Calculated properties

We ran DFT (PBEsol) on Hg4Sb [R-3m] (remark: doubtful) and found that its lattice constant c is 34.96 Å.
We ran DFT (PBEsol) on La2ScAlO6 [I4/m] (ε_[100] = +1%, uniaxial) and found that its lattice constant c is 7.834 Å, its density is 6.214 g/cm³, its mean distance to the nearest neighbour is 2.030 Å, its shortest distance from Al to its first shell of neighbours is 1.878 Å, its longest distance from Al to its first shell of neighbours is 1.928 Å and its mean transverse strain is -0.241 %.
When ZnHgS2 [P-4m2] (-0.75% uniaxial strain along [100]) is calculated with DFT (PBEsol), the lattice constant c is 5.718 Å, the density is 6.220 g/cm³, the mean distance to the nearest neighbour is 2.382 Å, the shortest distance from S to its first shell of neighbours is 2.332 Å, the longest distance from S to its first shell of neighbours is 2.531 Å and the mean transverse strain is 0.249 %.
When ordered W0.375Mo0.625N [C2/m] (ε_[001] = -2%, uniaxial) is calculated with r2SCAN meta-GGA, the lattice constant c is 9.675 Å.
When Rb2CsScF6 [I4/m] (+1.2% biaxial strain in the (110) plane) is calculated with r2SCAN meta-GGA, the lattice constant c is 9.821 Å, the density is 3.707 g/cm³, the mean distance to the nearest neighbour is 2.281 Å, the shortest distance from Rb to its first shell of neighbours is 2.869 Å, the longest distance from Rb to its first shell of neighbours is 2.896 Å and the strain normal to the (110) plane is -1.159 %.
We ran DFT (PBE) on FeAg [R-3m] (under biaxial strain of +1.6% in the (10-10) plane) and found that its lattice constant c is 14.10 Å, its density is 8.833 g/cm³, its mean distance to the nearest neighbour is 2.729 Å, its shortest distance from Fe to its first shell of neighbours is 2.729 Å, its longest distance from Fe to its first shell of neighbours is 2.844 Å and its strain normal to the (10-10) plane is -1.461 %.
When Fe2CoPt5Ni2 [P4mm] (+1% biaxial strain in the (100) plane) is calculated with DFT (PBE), the lattice constant c is 18.73 Å, the density is 15.16 g/cm³, the mean distance to the nearest neighbour is 2.677 Å, the shortest distance from Pt to its first shell of neighbours is 2.650 Å, the longest distance from Pt to its first shell of neighbours is 2.740 Å and the strain normal to the (100) plane is -0.629 %.
When ordered Ga0.125Al0.875P [R3m] (under biaxial strain of +2% in the (11-20) plane) is calculated with DFT (PBEsol), the lattice constant c is 77.25 Å, the density is 2.502 g/cm³, the mean distance to the nearest neighbour is 2.379 Å, the shortest distance from Al to its first shell of neighbours is 2.378 Å, the longest distance from Al to its first shell of neighbours is 2.404 Å and the strain normal to the (11-20) plane is -1.179 %.
When InAlGa2O6 [R3] (ε_[1-100] = +3%, uniaxial) is calculated with DFT (PBE), the lattice constant c is 13.75 Å, the density is 5.894 g/cm³, the mean distance to the nearest neighbour is 1.954 Å, the shortest distance from In to its first shell of neighbours is 2.102 Å and the longest distance from In to its first shell of neighbours is 2.342 Å.
We ran DFT (PBEsol) on Ba3PbTa2O9 [P-3m1] (remark: doubtful) and found that its lattice constant c is 7.799 Å and its mean distance from the Pb site to its 6 nearest neighbours is 2.430 Å.
We ran DFT (PBEsol) on CoNiCu [I4mm] (under biaxial strain of -2% in the (100) plane) and found that its lattice constant c is 10.37 Å, its density is 9.602 g/cm³, its mean distance to the nearest neighbour is 2.397 Å, its shortest distance from Co to its first shell of neighbours is 2.387 Å, its longest distance from Co to its first shell of neighbours is 2.503 Å and its strain normal to the (100) plane is 1.584 %.
When LiAu2Sb2 [I4/mmm] is calculated with DFT (PBE) (remark: doubtful), the lattice constant c is 11.97 Å.
When Al4As3Sb [R3m] (+3.6% biaxial strain in the (10-10) plane) is calculated with DFT (PBEsol), the lattice constant c is 41.65 Å, the density is 3.688 g/cm³, the mean distance to the nearest neighbour is 2.515 Å, the shortest distance from Sb to its first shell of neighbours is 2.604 Å, the longest distance from Sb to its first shell of neighbours is 2.725 Å and the strain normal to the (10-10) plane is -2.261 %.
We ran r2SCAN meta-GGA on Ba2SrTi3O9 [P4/mmm] (-4.5% uniaxial strain along [100]) and found that its lattice constant c is 12.05 Å, its density is 5.872 g/cm³, its mean distance to the nearest neighbour is 2.110 Å, its shortest distance from O to its first shell of neighbours is 1.896 Å, its longest distance from O to its first shell of neighbours is 2.040 Å and its mean transverse strain is 1.259 %.
When MnCr2O4 [I41md] (-1.5% biaxial strain in the (100) plane) is calculated with DFT (PBEsol), the lattice constant c is 8.066 Å, the density is 5.192 g/cm³, the mean distance to the nearest neighbour is 1.971 Å, the shortest distance from Cr to its first shell of neighbours is 1.969 Å, the longest distance from Cr to its first shell of neighbours is 1.991 Å and the strain normal to the (100) plane is 1.576 %. Measurements on unstrained MnCr2O4 (phase not stated) find a density of 4.97 g/cm³ (293 K, cubic).
We ran DFT (PBEsol) on Hf4CN2 [I-4m2] (under biaxial strain of -1.6% in the (100) plane) and found that its lattice constant c is 8.960 Å, its density is 13.75 g/cm³, its mean distance to the nearest neighbour is 2.193 Å, its shortest distance from N to its first shell of neighbours is 2.149 Å, its longest distance from N to its first shell of neighbours is 2.289 Å and its strain normal to the (100) plane is 1.373 %.
We ran DFT (PBE) on Sr2HfRuO6 [I4/m] (ε_[110] = +2.4%, uniaxial) and found that its lattice constant c is 8.086 Å, its density is 6.856 g/cm³, its mean distance to the nearest neighbour is 2.144 Å, its shortest distance from O to its first shell of neighbours is 1.991 Å, its longest distance from O to its first shell of neighbours is 2.108 Å and its mean transverse strain is -0.432 %.
When IrPtAgAl [P4mm] is calculated with DFT (PBE) (remark: doubtful), the lattice constant c is 7.529 Å.
When InCrO3 [R3c] (under biaxial strain of -2% in the (10-10) plane) is calculated with DFT (PBE), the lattice constant c is 13.58 Å, the density is 6.485 g/cm³, the mean distance to the nearest neighbour is 2.001 Å, the shortest distance from O to its first shell of neighbours is 1.963 Å, the longest distance from O to its first shell of neighbours is 2.309 Å and the strain normal to the (10-10) plane is 1.741 %.
We ran DFT (PBE) on ordered Ga0.5Al0.5N [P3m1] (under biaxial strain of -1.6% in the (10-10) plane) and found that its lattice constant c is 15.19 Å, its density is 4.719 g/cm³, its mean distance to the nearest neighbour is 1.909 Å, its shortest distance from Al to its first shell of neighbours is 1.890 Å, its longest distance from Al to its first shell of neighbours is 1.919 Å and its strain normal to the (10-10) plane is 0.990 %.
We ran r2SCAN meta-GGA on Ru6Ir [P-3m1] (under biaxial strain of +0.8% in the (10-10) plane) and found that its lattice constant c is 30.28 Å, its density is 13.73 g/cm³, its mean distance to the nearest neighbour is 2.654 Å, its shortest distance from Ru to its first shell of neighbours is 2.622 Å, its longest distance from Ru to its first shell of neighbours is 2.732 Å and its strain normal to the (10-10) plane is -0.534 %.
When LaNi2Zn [P63/mmc] (+1.5% biaxial strain in the (10-10) plane) is calculated with DFT (PBE), the lattice constant c is 16.74 Å, the density is 7.890 g/cm³, the mean distance to the nearest neighbour is 2.661 Å, the shortest distance from Ni to its first shell of neighbours is 2.535 Å, the longest distance from Ni to its first shell of neighbours is 2.685 Å and the strain normal to the (10-10) plane is -1.319 %.
When Al2NP [R-3m] (ε_[1-100] = -0.75%, uniaxial) is calculated with DFT (PBEsol), the lattice constant c is 16.61 Å, the density is 3.478 g/cm³, the mean distance to the nearest neighbour is 2.197 Å, the shortest distance from N to its first shell of neighbours is 2.122 Å, the longest distance from N to its first shell of neighbours is 2.164 Å and the mean transverse strain is 0.318 %.
When ordered Mg0.5Zn0.5O [P4/mmm] (under biaxial strain of -2.25% in the (100) plane) is calculated with DFT (PBE), the lattice constant c is 4.193 Å, the density is 5.250 g/cm³, the mean distance to the nearest neighbour is 2.097 Å, the shortest distance from Zn to its first shell of neighbours is 2.097 Å, the longest distance from Zn to its first shell of neighbours is 2.143 Å and the strain normal to the (100) plane is 1.571 %.